Calculated properties

Hf3Nb4C3N4 (space group Cm) | r2SCAN | shortest distance from N to its first shell of neighbours 2.170 Å | longest distance from N to its first shell of neighbours 2.354 Å